Calculations on Be2AgGaSe4 [I-42m] with r²SCAN (remark: without LO-TO splitting) yield an ω_max(Γ) of 481 cm-1.

Calculations on RbYS2 [P63/mmc] (+0.75% biaxial strain in the (10-10) plane) with PET-OMat-S (machine-learned potential) (remark: without LO-TO splitting) yield an ω_max(Γ) of 298 cm-1.

Calculations on Nb3MoCN2 [Immm] with MACE-MPA-0 (machine-learned potential) (remark: without LO-TO splitting) yield an ω_max(Γ) of 571 cm-1.

With GGA-PBEsol, we obtain for SrHfO3 [R-3] (+2% biaxial strain in the (0001) plane, other dimensions held) (remark: without LO-TO splitting) an ω_max(Γ) of 623 cm-1.